Relaxed structures from a DFT study of Mg on Mo's site in free-standing monolayer 2H-MoSe2

They can include metastable forms and reference structures, such as a clean host or a free molecule. Learned potentials proposed many of the starting structures, and made any amorphous part.

A slab (MgMo35Se72, charge +1, net moment 3 μB), relaxed in HSE06:
108
Lattice="19.6876 0 0 -9.8438 17.05 0 0 0 19" pbc="T T F"
Se 6.581 1.9 7.848
Se 9.856 1.896 7.845
Se 13.142 1.891 7.847
Se 0.038 2.07 7.828
Se 8.218 4.735 7.847
Se 11.497 4.729 7.849
Se 14.777 4.724 7.847
Se -1.642 4.818 7.828
Se 1.669 4.821 7.831
Se 4.941 4.751 7.846
Se -3.286 7.594 7.848
Se 0.001 7.613 7.845
Se 3.289 7.601 7.842
Se 6.571 7.573 7.847
Se 9.852 7.566 7.847
Se 13.13 7.566 7.845
Se -4.922 10.415 7.847
Se -1.646 10.429 7.844
Se 1.631 10.426 7.845
Se 4.906 10.401 7.842
Se 8.2 10.396 7.847
Se 11.489 10.4 7.849
Se -6.534 13.238 7.825
Se 3.253 13.243 7.845
Se 6.504 13.194 7.831
Se -0.01 13.261 7.844
Se 8.074 15.982 7.829
Se -4.889 16.09 7.825
Se -1.637 16.105 7.846
Se 1.625 16.099 7.848
Se 4.852 16.063 7.828
Se 3.299 1.915 7.86
Se 16.465 1.861 7.884
Se 9.836 13.234 7.86
Se -3.278 13.259 7.85
Se -8.145 16.067 7.879
Mo 6.571 0 9.499
Mo 9.841 0.005 9.499
Mg 19.563 0.076 9.499
Mo 8.221 2.842 9.499
Mo 11.499 2.833 9.499
Mo 14.785 2.831 9.5
Mo 4.947 2.858 9.499
Mo -1.602 2.979 9.5
Mo 1.699 2.969 9.499
Mo -3.282 5.7 9.5
Mo 0.005 5.729 9.5
Mo 3.304 5.723 9.499
Mo 6.577 5.685 9.499
Mo 9.856 5.676 9.5
Mo 13.14 5.675 9.5
Mo -1.643 8.543 9.5
Mo 1.644 8.541 9.5
Mo 4.925 8.523 9.5
Mo 8.209 8.511 9.5
Mo 11.494 8.509 9.5
Mo 14.76 8.525 9.5
Mo 6.54 11.328 9.5
Mo 9.843 11.336 9.5
Mo -6.558 11.359 9.5
Mo -3.284 11.365 9.5
Mo -0.009 11.372 9.5
Mo 3.269 11.356 9.5
Mo -8.153 14.124 9.5
Mo 8.123 14.094 9.5
Mo -4.922 14.208 9.5
Mo -1.64 14.212 9.5
Mo 1.624 14.202 9.499
Mo 4.886 14.182 9.5
Mo 6.465 16.948 9.5
Mo -6.467 17.048 9.5
Mo 3.267 17.043 9.5
Se 3.299 1.915 11.14
Se 16.465 1.861 11.115
Se 11.497 4.729 11.15
Se 9.836 13.234 11.14
Se -3.278 13.259 11.149
Se -8.145 16.068 11.121
Se 6.581 1.9 11.15
Se 9.856 1.896 11.154
Se 13.142 1.891 11.152
Se 0.038 2.069 11.17
Se 8.218 4.735 11.152
Se 14.777 4.724 11.152
Se -1.642 4.818 11.172
Se 1.67 4.821 11.168
Se 4.941 4.751 11.152
Se -3.286 7.594 11.151
Se 0.002 7.613 11.154
Se 3.289 7.601 11.157
Se 6.57 7.573 11.152
Se 9.852 7.566 11.152
Se 13.13 7.566 11.154
Se -4.922 10.415 11.153
Se -1.646 10.429 11.155
Se 1.631 10.426 11.155
Se 4.906 10.401 11.157
Se 8.2 10.395 11.153
Se 11.489 10.4 11.151
Se -6.534 13.238 11.175
Se 3.252 13.243 11.154
Se 6.504 13.194 11.168
Se -0.01 13.261 11.155
Se 8.074 15.983 11.17
Se -4.889 16.09 11.175
Se -1.637 16.105 11.152
Se 1.624 16.099 11.151
Se 4.852 16.063 11.172

A slab (MgMo35Se72, net moment 2 μB), relaxed in HSE06:
108
Lattice="19.6876 0 0 -9.8438 17.05 0 0 0 19" pbc="T T F"
Se 9.85 1.896 7.85
Se 0.011 2.056 7.832
Se -1.647 4.817 7.833
Se 1.662 4.812 7.835
Se -3.286 7.595 7.85
Se 0.001 7.61 7.847
Se 3.287 7.599 7.845
Se 13.127 7.571 7.85
Se -4.915 10.412 7.848
Se -1.641 10.426 7.847
Se 1.633 10.424 7.847
Se 4.907 10.404 7.845
Se -6.53 13.229 7.842
Se 3.254 13.244 7.847
Se 6.508 13.204 7.835
Se -3.27 13.255 7.85
Se -0.006 13.258 7.847
Se -8.107 16.047 7.815
Se 8.068 16.012 7.83
Se -4.877 16.09 7.841
Se -1.631 16.1 7.847
Se 1.624 16.098 7.85
Se 4.849 16.068 7.833
Se 3.282 1.893 7.866
Se 6.572 1.898 7.851
Se 13.136 1.893 7.85
Se 16.457 1.865 7.884
Se 4.931 4.744 7.85
Se 8.211 4.736 7.851
Se 11.491 4.732 7.853
Se 14.773 4.727 7.85
Se 6.567 7.575 7.851
Se 9.848 7.572 7.851
Se 8.201 10.408 7.85
Se 11.486 10.41 7.851
Se 9.845 13.262 7.866
Mo 9.842 0.002 9.502
Mo 8.213 2.842 9.501
Mo 11.493 2.836 9.502
Mo 14.777 2.834 9.501
Mo 4.934 2.85 9.501
Mo -1.607 2.974 9.501
Mo 1.677 2.958 9.5
Mo -3.287 5.705 9.502
Mo 0.002 5.729 9.501
Mo 3.298 5.721 9.501
Mo 6.57 5.684 9.501
Mo 9.85 5.68 9.502
Mo 13.135 5.679 9.502
Mo -1.642 8.541 9.502
Mo 1.643 8.54 9.502
Mo 4.922 8.525 9.501
Mo 8.206 8.518 9.501
Mo 11.489 8.516 9.502
Mo 14.763 8.526 9.502
Mo -6.549 11.348 9.502
Mo 6.539 11.334 9.501
Mo -3.277 11.363 9.502
Mo -0.005 11.369 9.502
Mo 3.269 11.357 9.502
Mo 9.842 11.352 9.501
Mo 8.12 14.12 9.5
Mo -8.143 14.153 9.5
Mo -4.903 14.198 9.502
Mo -1.635 14.207 9.502
Mo 1.626 14.201 9.502
Mo 4.883 14.184 9.501
Mg -9.841 17.046 9.495
Mo -6.484 17.025 9.501
Mo -3.258 17.048 9.501
Mo 3.26 17.045 9.502
Mo 6.466 16.954 9.5
Se 3.281 1.893 11.135
Se 16.458 1.865 11.117
Se 9.845 13.262 11.135
Se 6.571 1.898 11.152
Se 9.85 1.896 11.153
Se 13.137 1.893 11.153
Se 0.011 2.053 11.166
Se 4.93 4.744 11.152
Se 8.21 4.736 11.152
Se 11.491 4.732 11.15
Se 14.773 4.727 11.153
Se -1.647 4.816 11.17
Se 1.662 4.811 11.167
Se -3.286 7.595 11.154
Se 0.002 7.61 11.156
Se 3.287 7.598 11.158
Se 6.567 7.575 11.152
Se 9.848 7.572 11.152
Se 13.127 7.571 11.154
Se -4.915 10.412 11.156
Se -1.641 10.426 11.157
Se 1.633 10.424 11.156
Se 4.907 10.404 11.158
Se 8.2 10.408 11.152
Se 11.486 10.41 11.152
Se -6.53 13.229 11.161
Se 3.254 13.244 11.156
Se 6.509 13.205 11.167
Se -3.27 13.255 11.154
Se -0.006 13.258 11.157
Se -8.109 16.049 11.185
Se 8.07 16.013 11.168
Se -4.878 16.091 11.161
Se -1.631 16.101 11.156
Se 1.624 16.098 11.154
Se 4.85 16.068 11.169

A slab (MgMo35Se72), relaxed in HSE06:
108
Lattice="19.6876 0 0 -9.8438 17.05 0 0 0 19" pbc="T T F"
Se 6.577 1.896 7.846
Se 9.85 1.895 7.849
Se 13.138 1.893 7.849
Se -0.008 2.075 7.827
Se 8.211 4.736 7.849
Se 14.773 4.725 7.849
Se -1.652 4.835 7.823
Se 1.659 4.795 7.849
Se -3.287 7.6 7.848
Se 0.004 7.613 7.845
Se 3.288 7.593 7.844
Se 6.568 7.574 7.848
Se 9.848 7.57 7.849
Se 13.127 7.571 7.849
Se -4.915 10.414 7.845
Se -1.642 10.428 7.845
Se 1.634 10.423 7.845
Se 4.911 10.405 7.844
Se 11.49 10.405 7.845
Se -6.539 13.226 7.85
Se 3.252 13.24 7.845
Se 6.52 13.215 7.849
Se -3.274 13.256 7.845
Se -0.009 13.257 7.845
Se 8.043 16.019 7.827
Se -8.123 16.056 7.848
Se -4.88 16.099 7.85
Se -1.633 16.099 7.845
Se 1.618 16.096 7.848
Se 4.83 16.062 7.823
Se 3.285 1.904 7.85
Se 16.469 1.858 7.898
Se 4.932 4.737 7.853
Se 11.492 4.731 7.851
Se 8.207 10.409 7.853
Se 9.837 13.253 7.851
Mo 6.591 0.004 9.5
Mo 9.838 -0.001 9.5
Mg 19.645 0.025 9.499
Mo 4.938 2.835 9.5
Mo 8.212 2.843 9.5
Mo 11.494 2.835 9.5
Mo 14.778 2.834 9.5
Mo 1.7 2.919 9.5
Mo -1.595 3.005 9.5
Mo -3.289 5.711 9.5
Mo -0.006 5.734 9.5
Mo 3.296 5.715 9.5
Mo 6.572 5.684 9.5
Mo 9.851 5.679 9.5
Mo 13.135 5.678 9.5
Mo -4.925 8.529 9.5
Mo -1.641 8.544 9.5
Mo 1.645 8.539 9.5
Mo 4.924 8.523 9.5
Mo 8.207 8.516 9.5
Mo 11.487 8.516 9.5
Mo 6.542 11.338 9.5
Mo 13.135 11.339 9.5
Mo -3.279 11.367 9.5
Mo -0.004 11.369 9.5
Mo 3.271 11.355 9.5
Mo 9.857 11.355 9.5
Mo 8.165 14.117 9.5
Mo -8.168 14.178 9.5
Mo -4.901 14.195 9.5
Mo -1.64 14.205 9.5
Mo 1.624 14.199 9.5
Mo 4.874 14.188 9.5
Mo 6.443 16.928 9.5
Mo -6.519 17.034 9.5
Mo 3.253 17.042 9.5
Se 3.285 1.904 11.149
Se 16.469 1.858 11.102
Se 4.932 4.737 11.147
Se 11.492 4.731 11.149
Se 8.207 10.409 11.147
Se 9.837 13.253 11.149
Se 6.577 1.896 11.155
Se 9.85 1.895 11.151
Se 13.138 1.893 11.151
Se -0.008 2.074 11.172
Se 8.211 4.736 11.151
Se 14.773 4.726 11.151
Se -1.652 4.836 11.177
Se 1.659 4.794 11.151
Se -3.287 7.6 11.152
Se 0.004 7.613 11.155
Se 3.288 7.593 11.156
Se 6.568 7.574 11.152
Se 9.848 7.57 11.151
Se 13.128 7.571 11.151
Se -4.915 10.414 11.155
Se -1.642 10.428 11.155
Se 1.634 10.423 11.154
Se 4.911 10.405 11.156
Se 11.49 10.405 11.155
Se -6.539 13.226 11.15
Se 3.252 13.24 11.155
Se 6.52 13.215 11.151
Se -3.274 13.256 11.155
Se -0.009 13.257 11.155
Se 8.043 16.019 11.172
Se -8.123 16.056 11.152
Se -4.88 16.099 11.15
Se -1.633 16.099 11.155
Se 1.618 16.096 11.152
Se 4.83 16.062 11.177

A slab (MgMo35Se72, net moment 4 μB), relaxed in HSE06:
108
Lattice="19.6876 0 0 -9.8438 17.05 0 0 0 19" pbc="T T F"
Se -1.643 4.788 7.821
Se 1.645 4.79 7.821
Se -3.285 7.586 7.849
Se 3.284 7.586 7.849
Se 13.121 7.583 7.85
Se -4.911 10.41 7.848
Se -1.637 10.416 7.847
Se 1.635 10.416 7.847
Se 4.909 10.408 7.848
Se -6.512 13.228 7.835
Se -3.258 13.247 7.849
Se 3.256 13.246 7.848
Se 6.509 13.224 7.836
Se -0.001 13.252 7.847
Se -8.058 16.058 7.818
Se -4.848 16.081 7.834
Se -1.622 16.097 7.847
Se 1.621 16.097 7.846
Se 4.847 16.08 7.833
Se 8.054 16.05 7.816
Se 3.293 1.89 7.871
Se 6.577 1.9 7.851
Se 9.845 1.899 7.85
Se 13.113 1.899 7.85
Se 16.397 1.887 7.869
Se 0.004 1.971 7.9
Se 4.93 4.745 7.853
Se 8.207 4.744 7.852
Se 11.482 4.743 7.852
Se 14.76 4.744 7.852
Se 0 7.593 7.852
Se 6.567 7.584 7.85
Se 9.844 7.585 7.852
Se 8.202 10.425 7.852
Se 11.485 10.425 7.851
Se 9.842 13.292 7.876
Mo 9.844 0.002 9.502
Mo 8.21 2.847 9.502
Mo 11.479 2.847 9.501
Mo 4.942 2.852 9.502
Mo 14.749 2.851 9.501
Mo -1.678 2.954 9.501
Mo 1.681 2.958 9.501
Mo -3.282 5.698 9.501
Mo 0 5.699 9.502
Mo 3.283 5.699 9.502
Mo 6.567 5.693 9.502
Mo 9.845 5.692 9.502
Mo 13.122 5.692 9.502
Mo -4.923 8.524 9.502
Mo -1.644 8.53 9.502
Mo 1.643 8.53 9.502
Mo 4.922 8.524 9.502
Mo 8.203 8.531 9.502
Mo 11.485 8.531 9.502
Mo 6.541 11.349 9.502
Mo -6.543 11.352 9.502
Mo -3.271 11.357 9.502
Mo -0.001 11.361 9.502
Mo 3.269 11.356 9.502
Mo 9.844 11.372 9.501
Mo -8.112 14.158 9.501
Mo -4.886 14.193 9.502
Mo -1.628 14.202 9.502
Mo 1.626 14.202 9.501
Mo 4.884 14.191 9.501
Mo 8.109 14.154 9.5
Mg 9.839 16.866 9.499
Mo -6.44 17.017 9.501
Mo -3.246 17.046 9.502
Mo 3.245 17.045 9.501
Mo 6.442 17.014 9.5
Se 3.292 1.89 11.132
Se 16.397 1.886 11.131
Se 0.003 1.97 11.101
Se 9.842 13.292 11.126
Se 6.577 1.899 11.153
Se 9.845 1.899 11.153
Se 13.113 1.899 11.152
Se 4.929 4.745 11.152
Se 8.207 4.744 11.152
Se 11.482 4.743 11.152
Se 14.76 4.743 11.151
Se -1.644 4.787 11.182
Se 1.644 4.789 11.183
Se -3.285 7.586 11.154
Se -0.001 7.592 11.152
Se 3.284 7.586 11.155
Se 6.567 7.584 11.154
Se 9.844 7.585 11.152
Se 13.121 7.583 11.154
Se -4.911 10.41 11.155
Se -1.637 10.416 11.157
Se 1.635 10.416 11.157
Se 4.909 10.409 11.156
Se 8.203 10.426 11.151
Se 11.485 10.426 11.152
Se -6.512 13.229 11.167
Se -3.258 13.247 11.155
Se 3.256 13.246 11.155
Se 6.509 13.225 11.166
Se -0.001 13.252 11.157
Se -8.059 16.059 11.183
Se -4.848 16.081 11.17
Se -1.622 16.097 11.157
Se 1.621 16.097 11.156
Se 4.847 16.081 11.167
Se 8.055 16.051 11.184

A slab (MgMo35Se72), relaxed in HSE06:
108
Lattice="19.6876 0 0 -9.8438 17.05 0 0 0 19" pbc="T T F"
Se 6.573 1.896 7.849
Se 9.851 1.895 7.849
Se 13.137 1.892 7.85
Se 0.006 2.06 7.832
Se 8.211 4.735 7.849
Se 14.774 4.725 7.85
Se -1.648 4.821 7.83
Se 1.662 4.808 7.837
Se -3.286 7.595 7.848
Se 0.002 7.61 7.845
Se 3.287 7.597 7.843
Se 6.568 7.574 7.85
Se 9.848 7.57 7.85
Se 13.127 7.57 7.849
Se -4.915 10.412 7.846
Se -1.641 10.426 7.845
Se 1.634 10.423 7.846
Se 4.908 10.404 7.843
Se 11.487 10.408 7.849
Se -6.531 13.229 7.842
Se 3.254 13.242 7.846
Se 6.511 13.206 7.837
Se -3.27 13.254 7.847
Se -0.006 13.258 7.845
Se 8.062 16.013 7.831
Se -8.117 16.051 7.824
Se -4.879 16.091 7.843
Se -1.632 16.099 7.846
Se 1.623 16.097 7.849
Se 4.845 16.066 7.831
Se 3.284 1.896 7.863
Se 16.461 1.862 7.888
Se 4.931 4.742 7.85
Se 11.492 4.731 7.852
Se 8.202 10.407 7.85
Se 9.844 13.258 7.863
Mo 9.841 0.001 9.5
Mg 19.679 0.005 9.499
Mo 4.935 2.847 9.5
Mo 8.213 2.842 9.5
Mo 11.494 2.835 9.501
Mo 14.778 2.833 9.501
Mo -1.604 2.981 9.501
Mo 1.684 2.951 9.5
Mo -3.287 5.706 9.501
Mo 0 5.73 9.5
Mo 3.298 5.719 9.5
Mo 6.571 5.683 9.5
Mo 9.85 5.679 9.5
Mo 13.135 5.678 9.5
Mo -4.924 8.526 9.5
Mo -1.641 8.542 9.5
Mo 1.644 8.539 9.5
Mo 4.923 8.524 9.5
Mo 8.207 8.517 9.5
Mo 11.489 8.515 9.5
Mo -6.549 11.346 9.5
Mo 6.539 11.333 9.5
Mo -3.277 11.363 9.5
Mo -0.004 11.369 9.5
Mo 3.27 11.356 9.5
Mo 9.846 11.352 9.501
Mo 8.129 14.116 9.501
Mo -8.148 14.156 9.501
Mo -4.902 14.196 9.5
Mo -1.636 14.206 9.5
Mo 1.626 14.2 9.5
Mo 4.881 14.184 9.501
Mo 6.461 16.946 9.501
Mo -6.492 17.028 9.5
Mo -3.257 17.048 9.5
Mo 3.258 17.043 9.501
Se 3.284 1.896 11.138
Se 16.461 1.862 11.114
Se 11.492 4.731 11.149
Se 9.844 13.258 11.138
Se 6.574 1.896 11.151
Se 9.85 1.895 11.152
Se 13.137 1.892 11.152
Se 0.006 2.06 11.169
Se 4.931 4.742 11.15
Se 8.211 4.735 11.151
Se 14.773 4.726 11.152
Se -1.648 4.821 11.171
Se 1.662 4.808 11.163
Se -3.286 7.596 11.152
Se 0.002 7.61 11.155
Se 3.287 7.597 11.157
Se 6.568 7.574 11.151
Se 9.848 7.57 11.151
Se 13.127 7.571 11.152
Se -4.915 10.412 11.155
Se -1.641 10.426 11.155
Se 1.633 10.423 11.155
Se 4.908 10.403 11.157
Se 8.202 10.407 11.151
Se 11.487 10.408 11.152
Se -6.531 13.229 11.159
Se 3.254 13.242 11.155
Se 6.511 13.206 11.164
Se -3.27 13.254 11.153
Se -0.007 13.257 11.155
Se 8.064 16.013 11.17
Se -8.117 16.052 11.176
Se -4.879 16.091 11.158
Se -1.632 16.099 11.155
Se 1.622 16.097 11.152
Se 4.845 16.066 11.171

A slab (MgMo35Se72, charge -1, net moment 3 μB), relaxed in r2SCAN+rVV10:
108
Lattice="19.822 0 0 -9.911 17.1663 0 0 0 19" pbc="T T F"
Se 6.609 1.905 7.844
Se 9.913 1.907 7.843
Se 13.217 1.905 7.844
Se 0.002 2.026 7.822
Se -1.659 4.827 7.83
Se 1.663 4.827 7.83
Se 4.957 4.767 7.845
Se 8.261 4.767 7.845
Se 11.565 4.767 7.845
Se 14.869 4.767 7.844
Se -3.304 7.643 7.839
Se 3.308 7.643 7.84
Se 6.61 7.627 7.844
Se 9.913 7.628 7.845
Se 13.216 7.628 7.843
Se 0.002 7.652 7.841
Se -4.941 10.48 7.839
Se -1.645 10.492 7.839
Se 1.649 10.491 7.839
Se 4.945 10.479 7.839
Se 8.261 10.489 7.844
Se 11.566 10.49 7.844
Se -6.558 13.312 7.829
Se -3.281 13.338 7.84
Se 0.002 13.344 7.838
Se 3.285 13.338 7.84
Se 6.562 13.312 7.829
Se -8.153 16.151 7.822
Se -4.897 16.189 7.829
Se -1.636 16.205 7.839
Se 1.639 16.205 7.839
Se 4.901 16.189 7.829
Se 8.157 16.151 7.821
Se 3.285 1.894 7.867
Se 16.541 1.894 7.866
Se 9.913 13.374 7.866
Mg 0.002 -0.002 9.499
Mo 4.959 2.86 9.501
Mo 8.262 2.858 9.501
Mo 11.564 2.858 9.5
Mo 14.867 2.86 9.5
Mo -1.655 2.963 9.501
Mo 1.659 2.963 9.501
Mo -3.309 5.749 9.5
Mo 3.313 5.749 9.501
Mo 6.609 5.722 9.501
Mo 9.913 5.721 9.5
Mo 13.217 5.722 9.5
Mo 0.002 5.757 9.501
Mo -4.952 8.583 9.5
Mo -1.65 8.595 9.501
Mo 1.655 8.595 9.501
Mo 4.956 8.583 9.501
Mo 8.26 8.582 9.5
Mo 11.566 8.582 9.5
Mo -6.584 11.423 9.5
Mo -3.29 11.435 9.5
Mo 0.002 11.443 9.5
Mo 3.295 11.435 9.5
Mo 6.588 11.422 9.5
Mo 9.913 11.441 9.5
Mo -8.17 14.247 9.5
Mo 8.175 14.247 9.5
Mo -4.921 14.285 9.5
Mo -1.638 14.298 9.5
Mo 1.642 14.298 9.5
Mo 4.926 14.285 9.5
Mo -6.513 17.118 9.501
Mo 6.517 17.118 9.5
Mo -3.274 17.157 9.501
Mo 0.002 17.163 9.5
Mo 3.278 17.157 9.5
Se 3.285 1.894 11.135
Se 16.541 1.894 11.134
Se 9.913 13.374 11.134
Se 6.609 1.905 11.157
Se 9.913 1.906 11.157
Se 13.217 1.905 11.156
Se 0.002 2.025 11.179
Se -1.659 4.827 11.172
Se 1.663 4.827 11.172
Se 4.957 4.767 11.157
Se 8.261 4.767 11.156
Se 11.565 4.767 11.156
Se 14.869 4.767 11.156
Se -3.304 7.643 11.161
Se 3.308 7.644 11.162
Se 6.61 7.628 11.157
Se 9.913 7.628 11.156
Se 13.216 7.628 11.157
Se 0.002 7.652 11.161
Se -4.941 10.48 11.161
Se -1.645 10.492 11.162
Se 1.649 10.492 11.162
Se 4.945 10.48 11.161
Se 8.26 10.49 11.156
Se 11.566 10.49 11.156
Se -6.558 13.312 11.171
Se -3.28 13.338 11.16
Se 0.002 13.345 11.161
Se 3.285 13.338 11.16
Se 6.562 13.312 11.171
Se -8.154 16.151 11.179
Se -4.897 16.189 11.172
Se -1.635 16.205 11.161
Se 1.64 16.205 11.161
Se 4.901 16.189 11.171
Se 8.157 16.151 11.178

A slab (MgMo35Se72, charge -1, net moment 1 μB), relaxed in r2SCAN+rVV10:
108
Lattice="19.822 0 0 -9.911 17.1663 0 0 0 19" pbc="T T F"
Se 6.609 1.905 7.843
Se 9.913 1.907 7.842
Se 13.215 1.905 7.844
Se 0.004 2.027 7.825
Se -1.66 4.824 7.832
Se 1.664 4.831 7.827
Se 4.957 4.768 7.842
Se 8.261 4.767 7.843
Se 11.564 4.768 7.843
Se 14.867 4.768 7.843
Se -3.304 7.642 7.837
Se 3.308 7.645 7.838
Se 6.61 7.628 7.843
Se 9.912 7.629 7.844
Se 13.215 7.628 7.843
Se 0.002 7.653 7.838
Se -4.94 10.477 7.837
Se -1.644 10.491 7.837
Se 1.65 10.492 7.838
Se 4.945 10.479 7.839
Se 8.26 10.49 7.844
Se 11.564 10.491 7.844
Se -6.554 13.309 7.83
Se -3.277 13.336 7.838
Se 0.004 13.344 7.838
Se 3.284 13.338 7.84
Se 6.56 13.31 7.831
Se -8.137 16.142 7.82
Se 8.155 16.149 7.827
Se -4.89 16.187 7.828
Se -1.632 16.205 7.838
Se 1.64 16.205 7.839
Se 4.902 16.191 7.835
Se 3.284 1.891 7.866
Se 16.535 1.896 7.862
Se 9.914 13.378 7.869
Mo 4.958 2.861 9.498
Mo 8.262 2.859 9.499
Mo 11.563 2.86 9.5
Mo 14.866 2.861 9.5
Mo -1.663 2.953 9.5
Mo 1.656 2.967 9.499
Mo -3.311 5.749 9.499
Mo 6.608 5.722 9.499
Mo 9.913 5.721 9.499
Mo 13.216 5.722 9.499
Mo 0.004 5.76 9.499
Mo 3.314 5.751 9.499
Mo -4.951 8.582 9.499
Mo -1.65 8.594 9.499
Mo 1.655 8.595 9.499
Mo 4.955 8.583 9.499
Mo 8.26 8.582 9.5
Mo 11.566 8.582 9.499
Mo -6.582 11.42 9.499
Mo -3.289 11.434 9.498
Mo 0.003 11.442 9.499
Mo 3.295 11.436 9.5
Mo 6.587 11.42 9.501
Mo 9.912 11.443 9.501
Mo -8.165 14.244 9.5
Mo -4.916 14.283 9.499
Mo -1.635 14.297 9.499
Mo 1.643 14.298 9.5
Mo 4.923 14.283 9.502
Mo 8.17 14.251 9.503
Mo -6.506 17.114 9.499
Mo 6.52 17.129 9.502
Mg -9.898 17.157 9.499
Mo -3.27 17.156 9.499
Mo 0.003 17.163 9.499
Mo 3.275 17.159 9.501
Se 3.284 1.891 11.132
Se 16.536 1.898 11.14
Se 9.915 13.377 11.134
Se 6.609 1.906 11.154
Se 9.912 1.907 11.156
Se 13.214 1.907 11.157
Se 0.004 2.026 11.173
Se -1.659 4.825 11.166
Se 1.664 4.831 11.17
Se 4.957 4.767 11.155
Se 8.261 4.767 11.154
Se 11.564 4.768 11.155
Se 14.867 4.769 11.156
Se -3.303 7.643 11.16
Se 3.308 7.644 11.16
Se 6.61 7.627 11.156
Se 9.913 7.628 11.155
Se 13.216 7.628 11.156
Se 0.002 7.653 11.159
Se -4.939 10.477 11.16
Se -1.644 10.491 11.16
Se 1.649 10.491 11.161
Se 4.944 10.478 11.162
Se 8.26 10.489 11.157
Se 11.565 10.49 11.156
Se -6.552 13.308 11.17
Se -3.276 13.335 11.159
Se 0.003 13.344 11.161
Se 3.283 13.337 11.162
Se 6.559 13.309 11.172
Se -8.135 16.143 11.18
Se 8.157 16.149 11.177
Se -4.89 16.187 11.17
Se -1.633 16.205 11.16
Se 1.639 16.205 11.162
Se 4.901 16.191 11.169

A slab (MgMo35Se72, charge -1, net moment 3 μB), relaxed in HSE06:
108
Lattice="19.6876 0 0 -9.8438 17.05 0 0 0 19" pbc="T T F"
Se 0 2.026 7.827
Se -1.65 4.799 7.835
Se 1.65 4.799 7.836
Se -3.283 7.594 7.847
Se 0 7.603 7.848
Se 3.284 7.593 7.847
Se -4.909 10.41 7.847
Se -1.636 10.422 7.846
Se 1.636 10.422 7.846
Se 4.909 10.409 7.847
Se -6.512 13.221 7.836
Se -3.259 13.248 7.848
Se 3.259 13.248 7.847
Se 6.513 13.221 7.835
Se 0 13.255 7.846
Se -8.088 16.037 7.827
Se 8.089 16.037 7.825
Se -4.862 16.079 7.836
Se -1.626 16.097 7.847
Se 1.625 16.096 7.846
Se 4.862 16.079 7.834
Se 3.262 1.883 7.876
Se 6.563 1.893 7.852
Se 9.844 1.895 7.851
Se 13.124 1.893 7.851
Se 16.426 1.883 7.875
Se 4.921 4.737 7.852
Se 8.203 4.736 7.853
Se 11.484 4.736 7.852
Se 14.766 4.738 7.851
Se 6.563 7.577 7.852
Se 9.844 7.578 7.852
Se 13.124 7.578 7.851
Se 8.202 10.419 7.852
Se 11.486 10.419 7.852
Se 9.844 13.284 7.876
Mg 0 -0.001 9.499
Mo 4.926 2.844 9.501
Mo 8.205 2.841 9.501
Mo 11.483 2.841 9.5
Mo 14.762 2.844 9.5
Mo -1.648 2.952 9.501
Mo 1.649 2.952 9.501
Mo -3.288 5.713 9.501
Mo 0 5.722 9.501
Mo 3.288 5.713 9.501
Mo 6.562 5.685 9.501
Mo 9.844 5.683 9.501
Mo 13.125 5.685 9.501
Mo -4.92 8.526 9.501
Mo -1.641 8.539 9.501
Mo 1.642 8.539 9.501
Mo 4.92 8.526 9.501
Mo 8.202 8.524 9.501
Mo 11.486 8.524 9.501
Mo -6.54 11.346 9.501
Mo 6.54 11.346 9.501
Mo -3.27 11.359 9.501
Mo 0 11.367 9.501
Mo 3.27 11.359 9.501
Mo 9.844 11.363 9.501
Mo -8.111 14.146 9.501
Mo 8.111 14.146 9.5
Mo -4.888 14.189 9.501
Mo -1.628 14.202 9.501
Mo 1.628 14.202 9.5
Mo 4.888 14.189 9.5
Mo -6.462 17.001 9.502
Mo -3.252 17.041 9.501
Mo 0 17.048 9.5
Mo 3.252 17.041 9.5
Mo 6.463 17.001 9.499
Se 3.262 1.883 11.127
Se 13.124 1.893 11.149
Se 16.426 1.882 11.125
Se 8.203 4.736 11.149
Se 11.485 4.736 11.149
Se 14.766 4.737 11.149
Se 9.844 7.578 11.149
Se 8.202 10.419 11.15
Se 11.486 10.419 11.15
Se 9.843 13.284 11.126
Se 6.564 1.893 11.15
Se 9.844 1.895 11.15
Se 0 2.025 11.175
Se 4.921 4.737 11.15
Se -1.65 4.799 11.166
Se 1.65 4.799 11.167
Se -3.284 7.594 11.155
Se 0 7.603 11.154
Se 3.284 7.594 11.155
Se 6.563 7.577 11.15
Se 13.124 7.577 11.15
Se -4.909 10.409 11.155
Se -1.636 10.422 11.155
Se 1.636 10.422 11.155
Se 4.909 10.41 11.155
Se -6.513 13.221 11.166
Se -3.259 13.248 11.154
Se 3.26 13.249 11.153
Se 6.513 13.221 11.166
Se 0 13.255 11.155
Se -8.089 16.037 11.175
Se 8.089 16.037 11.173
Se -4.862 16.079 11.167
Se -1.625 16.096 11.155
Se 1.626 16.097 11.154
Se 4.863 16.079 11.165
